[r²SCAN+U] AgCoF5 in C2/m: largest spin magnetic moment in an atom-centered sphere = 3.05 Bohr magnetons